Computed values

* Sn$_4$Ti$_6$Zr (R$\bar{3}$m), neutral interstitial Sn, 33 atoms per supercell, pure elements as reference: DFT-HSE06 (remark: doubtful: it includes the strain energy of another functional's geometry) formation enthalpy 3.12 eV